Calculated properties

Xe (space group Fmmm) by PBEsol+D3 → energy relative to the fcc structure 23.99 meV/atom
hexagonal Kr (space group No. 194) by r2SCAN+D3(BJ) → energy relative to the fcc structure -0.01 meV/atom